PET-OMat-S (machine-learned potential) run on Ti2WB6 in R-3m finished: compression modulus = 265 GPa
HSE06 hybrid DFT run on Sr2CdB2O6 in C2/m, No. 12 finished: formation energy = -2.56 eV per atom
HSE06 hybrid DFT run on ordered AlP0.8As0.2 in I-4, No. 82, at 1.5 GPa finished: calculated band gap = 2.21 eV
r2SCAN meta-GGA run on Mg2CdZnO4 in R3m, No. 160 finished: V/N = 10.3 Å³ per atom
DFT-LDA run on Rh2PdZn3 in P4/mmm (remark: doubtful: it includes the strain energy of another functional's geometry) finished: formation energy = -0.46 eV per atom
r2SCAN meta-GGA run on KLaTl2I6 in R3, No. 146 (remark: without LO-TO splitting) finished: maximum zone-center phonon frequency (no LO-TO splitting) = 127 cm⁻¹
r2SCAN meta-GGA run on WAlO4 in C2/m, No. 12, -2% biaxial strain in the (001) plane finished: calculated band gap = 1.37 eV
DFT (PBEsol) run on BaSr2Lu4O9 in R3, No. 146 finished: vt (polycrystal) = 2.703 km s⁻¹, Debye temperature from elastic constants = 362.1 K
MACE-MPA-0 (machine-learned potential) run on TaRuN2 in Pmm2, No. 25 (remark: doubtful: it relaxed to a cell whose proportions differ from the given one's by over 8%) finished: V/N = 10.3 Å³ per atom
rVV10 run on SnMoS3Te in P3m1, No. 156 finished: V/N = 22.6 Å³ per atom
vdW-DF3-opt1 run on ordered Au4Sn0.5Si0.5 in P-42m, No. 111 finished: V/N = 19.5 Å³ per atom
rVV10 run on Zr2SSeTe2 in R3m, No. 160 finished: formation energy = -1.05 eV per atom
MACE-MPA-0 (machine-learned potential) run on Sc2NbZn in P4/mmm, No. 123 (remark: without LO-TO splitting) finished: maximum zone-center phonon frequency (no LO-TO splitting) = 182 cm⁻¹
DFT-LDA run on HfCo3B in Pm-3m, No. 221 finished: lowest zone-centre optic mode frequency (negative when imaginary) = 128.6 cm⁻¹
HSE06 hybrid DFT run on HgZn3S4 in Cm, at 2 GPa finished: V/N = 20.8 Å³ per atom
r2SCAN+rVV10 run on SrCa2Ni3Si6 in C2/m, No. 12 finished: V/N = 17.8 Å³ per atom
DFT (PBEsol) run on D022 TiAl3 finished: average DOS within approximately ±0.2 eV of the Fermi level = 0.434 states/eV per atom, average Fermi velocity = 4.646 10⁵ m/s, directionally averaged bare plasma frequency = 4.245 eV, ωp (basal plane) = 4.372 eV, unscreened plasma frequency along c = 3.980 eV, product of resistivity and electron mean free path, averaged over directions = 14.43 10⁻¹⁶ Ω m²
vdW-DF-cx run on NbMoN in P31m finished: average DOS within approximately ±0.2 eV of the Fermi level = 0.638 states/eV per atom
PET-OMAD-S (machine-learned potential) run on ScBiS3 in R3c, No. 161 finished: formation energy = -1.15 eV per atom
RS-DDH run on VH4O2Cl2 in C2/m, No. 12 (remark: not the ground state) finished: calculated band gap = 5.06 eV
r2SCAN+D4 run on CdAsO2Cl in P21/m, No. 11, on the lattice of CdSbO2Cl finished: lowest zone-centre optic mode frequency (negative when imaginary) = -262.5 cm⁻¹, mean electronic dielectric constant ε∞ = 4.031, orientationally averaged refractive index in the long-wavelength limit = 2.008
PET-OMat-S+D3(BJ) (machine-learned potential) run on ordered Cs0.5Rb0.5Te in Pmc21, No. 26, -1% biaxial strain in the (001) plane finished: V/N = 40.8 Å³ per atom
rev-vdW-DF2 run on ordered Mg0.5Cd0.5S in P4/mmm, No. 123, on the lattice of MgCdSe2 (remark: without LO-TO splitting) finished: maximum zone-center phonon frequency (no LO-TO splitting) = 210 cm⁻¹
r2SCAN+SOC run on BaTi2Ir2 in I4/mmm, No. 139 finished: average DOS within approximately ±0.2 eV of the Fermi level = 0.763 states/eV per atom
DFT (PBEsol) run on CuAl5 in Pmmm, No. 47 finished: lowest zone-centre optic mode frequency (negative when imaginary) = 97.58 cm⁻¹, total EPC strength λ = 0.455, mean free path of electrons at 300 K = 14.69 nm
DFT (PBEsol) run on T′-La2CuO4 in I4/mmm, No. 139, +2% biaxial strain in the (001) plane finished: average DOS within approximately ±0.2 eV of the Fermi level = 0.189 states/eV per atom, strain-induced change in total energy = 11.13 meV/atom, average in-plane stress (tensile positive) = 6.195 GPa
DFT-LDA run on In2Ga3N4Sb in R3m, No. 160 finished: V/N = 15.8 Å³ per atom
r2SCAN meta-GGA run on rhombohedral LaFeO3 finished: net spin moment = 0.99 Bohr magnetons per atom; vs experimental value: LaFeO3 (orthorhombic perovskite, Pnma): saturation moment per atom 0.0088 μB (single crystal, in a saturating field, weak ferromagnetic moment of canted antiferromagnet)
DFT (PBEsol) run on ordered Sn0.25Ge0.125Si0.625 in Pm, No. 6 (remark: without LO-TO splitting) finished: maximum zone-center phonon frequency (no LO-TO splitting) = 456 cm⁻¹
EAM (force field) run on PtAl4 in R-3m, No. 166, on the lattice of NiAl4 (remark: without LO-TO splitting) finished: maximum zone-center phonon frequency (no LO-TO splitting) = 315 cm⁻¹
evGW0@PBEsol run on Bi2Ge2O7 in C2/m, No. 12, at 12 GPa finished: calculated minimum direct band gap = 3.663 eV
HSE06 hybrid DFT run on W2AlGaS8 in Cm, +4.5% shear strain between [010] and [100] finished: calculated band gap = 0.48 eV